compound, symmetry, case, method, remark, result
amorphous indium zinc oxide with an atomic In:Zn ratio of 2:1, -, "In atom (with a share of the trapped electrons; neighbours O at 2.11, 2.21, 2.27 and 2.52 Å; nearest metal In at 2.86 Å; 1.65 Å from the defect) at an O vacancy (charge 0; the missing O was bonded to 3 In and 1 Zn; nearest metals In at 1.6 Å, Zn at 1.8 Å, In at 2.0 Å, In at 2.9 Å and In at 3.7 Å)", r²SCAN, "such values missed their lab check, which had only other elements; a learned potential made the glass; includes a lasting rearrangement of the glass; the sign means little, as η is near 1", ¹¹⁵In quadrupolar coupling constant C_Q 311 MHz; asymmetry parameter η of the electric field gradient tensor 0.99
diamond cubic Si, Fd-3m, "Au on Si's site next to interstitial Cr, charge 0, spin 3/2, about C3v symmetry, nucleus: Cr with 9 Si at 2.51 to 2.75 Å and 1 Au at 2.61 Å, part of the defect and with the most spin", r²SCAN on HSE06 geometries, "transition-metal guests' couplings missed their lab check; may be spin-contaminated; sensitive to the k-mesh; the orbital term is left out, and may be large; in a test radical the isotropic part was over 25% off the all-electron value", isotropic ⁵³Cr hyperfine coupling constant -3.84 MHz; b(⁵³Cr) (hyperfine convention A∥ = a_iso + 2b) 0.76 MHz
bare Ni(111) surface, -, "ordered monolayer of the thiol C11H24OS (R-SH → RS* + ½ H2, R = 11-hydroxyundecyl), 3.85 molecules per nm², 1 per cell", BEEF-vdW on rev-vdW-DF2 geometries, not checked against measurements; uncertain by about 0.2 μB, change in the ferromagnetic slab's spin magnetic moment on monolayer formation -0.2 μB per molecule
"hydroxylated monoclinic HfO2(-111), with 2.3 terminal OH and 2.3 bridging OH per nm²", -, "reaction O-H* + CoCp(CO)2 → O-Co(CO)2* + CpH (first ligand exchange), 1.31 nm² cell", rev-vdW-DF2//r²SCAN+rVV10, not checked against measurements, "E_ads before reaction (negative = bound) -0.77 eV; net reaction energy including product desorption, from separated reactants to separated products 0.70 eV; energy of the separated products relative to the separated reactants, at the best site found 1.20 eV; ΔE_rxn from the separated reactants to the adsorbed products, prior to desorption 0.18 eV; E_des (product) 0.52 eV"
reaction of the SiGe oxide model cluster Si(OH)₃-OGe(OH)₃ with H₃PO₄ and H₃O⁺ in water that breaks the Si–O bond, -, "3 further explicit waters, etchant at 1 mol/L, its parts already together, associative path", PBE0-D3(BJ)/SMD//B3LYP-D4, this method missed its lab check, "ΔG‡(25 °C, largest rise from reactants or any earlier minimum) 57.0 kJ mol⁻¹; base-10 logarithm of the per-bond Eyring rate in s⁻¹ at 25 °C and a pre-associated etchant concentration of 1 mol L⁻¹ 2.8"
O vacancy near the interface of SiO₂ deposited on the polar faces of Al₀.₂₅Ga₀.₇₅N, -, "1.1 Å into the amorphous SiO2 from interface 2, the N face, (000-1), of Al0.25Ga0.75N against SiO2, total charge 0, reaction: Si-Si + a free H atom → Si• + H-Si, or a bridge of H", r²SCAN+rVV10, one path at one site in one model; not checked against measurements, "ETS − EIS 0.40 eV; ETS − EFS 1.62 eV; reaction energy, ΔE -1.22 eV"
the reaction MoH2Cp2* → MoH2(Cp)* + (Cp)* on Mo(110) precovered with 11.4 O per nm², -, 1.75 nm² cell, rev-vdW-DF2, "the layer has a lower arrangement that the search missed; the barrier may be far too high, as the path may not begin at the reactant's lowest pose; the saddle has no imaginary mode on a rigid slab; the layer rearranges into a higher form than its reference, and a lower one may exist", net Bader charge on the adsorbate in the activated complex -0.16 e; ΔZPE‡ (forward) 0.01 eV
substitutional Pd on one Al site 4.0 Å below the Al-terminated Al₃Ta(110) surface, -, -, RPBE on rescaled rev-vdW-DF2 geometries, the same calculation in rev-vdW-DF2 missed its lab check on pure metals, E_f(Pd_Al) with respect to solid Pd and Al 0.34 eV